Ba8O24Sb4Zr3 (space group I4/mmm) by DFT-r2SCAN → volume 14.7 Å³ per atom
Ga4GeSb2Te (space group I-42m), donors: 5, acceptors: 5, bias: 0.3 by HSE06 with spin-orbit coupling, on the junction's k-mesh → computed band gap of the junction's crystal, with spin-orbit coupling 0.61 eV